Simulation summary

At the r2SCAN level, orthorhombic PtSi (Pnma, no. 62) (MnP prototype, b < a < c setting, [100] tensile loading, other stresses relaxed to zero) (remark: in r2SCAN the structure is unstable, or nearly so, even before it's strained) shows a length of the most stretched Pt–Pt bond at 0% tensile strain of 2.884 angstrom, a length of the most stretched Pt–Pt bond at 1% tensile strain of 2.911 angstrom, a length of the most stretched Pt–Pt bond at 2.5% tensile strain of 2.950 angstrom, a length of the most stretched Pt–Pt bond at 5% tensile strain of 3.017 angstrom, a length of the most stretched Pt–Pt bond at 7.5% tensile strain of 3.084 angstrom and a length of the most stretched Pt–Pt bond at 10% tensile strain of 3.151 angstrom.